* wurtzite GaN (P63mc), Li on Ga's site next to Mn on Ga's site, charge -2, spin 2, about Cs symmetry, nucleus: Ga with 4 N at 1.91 to 1.95 Å, 3.22 Å from the atom with the most spin: r²SCAN on HSE06 geometries (remark: the isotropic part lacks core polarization; in a test radical the isotropic part was over 25% off the all-electron value) isotropic ⁶⁹Ga hyperfine coupling a 15.2 MHz, axial ⁶⁹Ga hyperfine coupling b (A∥ = a + 2b) 0.85 MHz
* gallium arsenide GaAs, Ga–S defect pair (GaAs–SAs), charge +1, spin 1, about Cs symmetry, nucleus: Ga with 3 As at 2.43 to 2.47 Å and 1 Ga at 2.52 Å, 2.52 Å from the atom with the most spin, mean of 2 alike: r²SCAN on HSE06 geometries (remark: the ground state is unsure; the isotropic part lacks core polarization; in a test radical the isotropic part was over 25% off the all-electron value) isotropic ⁶⁹Ga hyperfine coupling a 118 MHz, axial ⁶⁹Ga hyperfine coupling b (A∥ = a + 2b) 28.7 MHz
* beta-Ga2O3 (#12), Be–Sn defect pair (BeGa–SnGa), charge +1, spin 1/2, on the Ga site with 4 O at a mean 1.84 Å and the Ga site with 6 O at a mean 2.00 Å, about Cs symmetry, nucleus: Ga with 6 O at 1.92 to 2.10 Å, 2.1 Å from the atom with the most spin, mean of 2 alike: PBEsol on HSE06 geometries (remark: the isotropic part lacks core polarization) isotropic ⁶⁹Ga hyperfine coupling a -52.2 MHz, axial ⁶⁹Ga hyperfine coupling b (A∥ = a + 2b) -0.89 MHz
* gallium phosphide GaP, Os on the Ga site (OsGa), charge 0, spin 1/2, about C3v symmetry, nucleus: Ga with 4 P at 2.36 to 2.40 Å, 3.82 Å from the atom with the most spin, mean of 6 alike: DD-PBE0 on HSE06 geometries (remark: the isotropic part lacks core polarization) isotropic ⁶⁹Ga hyperfine coupling a 23.0 MHz, axial ⁶⁹Ga hyperfine coupling b (A∥ = a + 2b) 1.11 MHz